Formula & Case & Functional & Remark & Harm. freq. [1/cm] \\
\hline
α-cristobalite SiO2(101) with 4.9 single silanols per nm² & band of the O-H stretch of OH bonded to Si (one mode per cell) at the reacting site after the step Ta-O-H* + HfCl4 → Ta-O-HfCl3* + HCl (earlier: TaCl5 binds at O-H and loses Cl as HCl, then H2O replaces the grafted group's Cl with OH, releasing HCl (four times)), 1.6 nm² cell & rev-vdW-DF2 & such values missed their lab check in r2SCAN+rVV10; the product may have lower forms & 3660 \\